Q: What does r2SCAN meta-GGA give for a Zn atom (bonded to 4 O; 3.68 Å from the defect) at an O vacancy holding two H (charge +2; as one H on metal and a hydroxyl; the missing O was bonded to 2 In and 2 Zn; nearest metals In at 1.9 Å, In at 2.1 Å, Zn at 2.4 Å, Zn at 3.1 Å and Ga at 3.6 Å) in amorphous InGaZnO4 of low density (5.53 g/cm³) (remark: not checked against measurements; a learned potential made the glass; without the cell's charged background, about 0.2 eV higher per unit of positive charge; with the core hole its sign may differ)?
A: The initial-state chemical shift of the Zn 1s binding energy from its mean in the defect-free film is -0.02 eV and the defect-induced initial-state shift in the Zn 1s binding energy of the same atom is -0.07 eV.